Simulation summary

crystal	space group	case	method	remark	result
HfTa2MoO6	R3	-	PBEsol	-	spin polarization P close to the Fermi level 5.45 %
TiAlH6	R-3	on the lattice of CrAlH6	HSE03	-	spin polarization P close to the Fermi level 100 %; maximum local spin moment 0.631 μ_B
Ni6SiGa	P4/mmm	-	r2SCAN	-	spin polarization P close to the Fermi level -67.97 %; maximum local spin moment 0.265 μ_B
RuCd2	P4/mmm	-	HSE06	doubtful	spin polarization P close to the Fermi level -17.51 %
MnFeO3	R3	-	PBEsol	-	spin polarization P close to the Fermi level -5.24 %; arithmetic mean of the Voigt and Reuss shear moduli 65.48 GPa; E_Hill 170.2 GPa; maximum local spin moment 3.361 μ_B; Poisson's ratio from the Hill-averaged bulk and shear moduli 0.300; longitudinal sound velocity vl (polycrystalline) 6.417 km/s
MnSb2	I4/mcm	-	SCAN	doubtful	spin polarization P close to the Fermi level -24.50 %
WCu5	R32	-	PBEsol	-	spin polarization P close to the Fermi level 5.77 %; arithmetic mean of the Voigt and Reuss shear moduli 45.55 GPa; E_Hill 126.7 GPa; C11 282.2 GPa; C12 173.7 GPa; C13 131.1 GPa
Mn4Pd4BiSb3	P-43m	-	TM	-	spin polarization P close to the Fermi level 46.07 %; maximum local spin moment 3.962 μ_B
Cr6PdPtN2	Fm-3m	+2.25% shear strain between [001] and [110]	r2SCAN	-	spin polarization P close to the Fermi level 46.05 %; shear stress 2.602 GPa
Zr2VCrGe2	Immm	-	r2SCAN	doubtful	spin polarization P close to the Fermi level 13.98 %; maximum local spin moment 2.810 μ_B
CoPdCu2N	P4/mmm	-	SCAN+rVV10	-	spin polarization P close to the Fermi level -78.44 %; maximum local spin moment 1.614 μ_B
Ti4WCo5	P4/mmm	-	HSE06	doubtful	spin polarization P close to the Fermi level 31.23 %